Calculated properties

Experiment gives unstrained C (diamond, Fd-3m) a hole mass of 0.75 m_e (298 K). At the GGA-PBE level, cubic diamond (carbon) (-0.8% [001] uniaxial strain) shows a reciprocal of the direction-averaged inverse hole effective mass of 0.338 m_0.

At the r²SCAN level, boron arsenate (I-4, no. 82) (same cell size and shape as BPO<sub>4</sub>) (remark: doubtful) shows a reciprocal of the direction-averaged inverse hole effective mass of 2.265 m_0.

According to GGA-PBE, rutile MgF2 (P42/mnm) (at 4 GPa) has a reciprocal of the direction-averaged inverse hole effective mass of 3.073 m_0.

At the GGA-PBEsol level, GaAl<sub>2</sub>PSb<sub>2</sub> (Cm, no. 8) shows a reciprocal of the direction-averaged inverse hole effective mass of 0.172 m_0, a shear modulus (VRH average) of 34.28 GPa, a VRH-averaged elastic modulus E of 86.86 GPa, a Poisson's ratio (Voigt–Reuss–Hill average) of 0.267 and a Vickers hardness predicted by an empirical model of 5.177 GPa.

At the r²SCAN level, PbHCl (P4/nmm, no. 129) (remark: doubtful) shows a reciprocal of the direction-averaged inverse hole effective mass of 0.423 m_0.

Experimentally, ZnTe (F-43m) at ambient pressure has a shear modulus of 23.5 GPa, a Young's modulus of 61.1 GPa and a C11 of 71.1 GPa (298 K). Experimentally, ZnTe (zincblende, F-43m) at ambient pressure has a hole mass of 0.65 m_e (300 K) and a C12 of 40.8 GPa (298 K). At the GGA-PBEsol level, zinc-blende ZnTe (external pressure of 1.5 GPa) shows a reciprocal of the direction-averaged inverse hole effective mass of 0.190 m_0, a shear modulus (VRH average) of 24.30 GPa, a VRH-averaged elastic modulus E of 64.02 GPa, an elastic stiffness constant C<sub>11</sub> of 79.14 GPa and an elastic stiffness constant C<sub>12</sub> of 48.17 GPa.

According to LDA, Ga2InN3 (P3m1) has a reciprocal of the direction-averaged inverse hole effective mass of 0.276 m_0.

According to r²SCAN, O3-NaScO<sub>2</sub> (R-3m, no. 166) (+2% (0001) biaxial strain, out-of-plane dimension fixed) (remark: doubtful) has a reciprocal of the direction-averaged inverse hole effective mass of 1.037 m_0.

In the lab, ZnS (zincblende, F-43m) at ambient pressure shows a hole mass of 0.59 m_e (300 K). At the GGA-PBEsol level, cubic zinc sulphide (external pressure of 3 GPa) shows a reciprocal of the direction-averaged inverse hole effective mass of 0.356 m_0.

At the GGA-PBE level, ordered Mg<sub>0.5</sub>Zn<sub>0.5</sub>O (P-4m2, no. 115) shows a reciprocal of the direction-averaged inverse hole effective mass of 0.743 m_0.

At the GFN1-xTB (tight binding) level, cubic boron arsenide (+2% (001) biaxial strain) shows a reciprocal of the direction-averaged inverse hole effective mass of 0.194 m_0, an E<sub>strain</sub> of 10.11 meV/atom and a mean in-plane stress (negative in compression) of 5.990 GPa.

According to GGA-PBE, rutile GeO2 (P42/mnm) (at 6 GPa) has a reciprocal of the direction-averaged inverse hole effective mass of 1.306 m_0.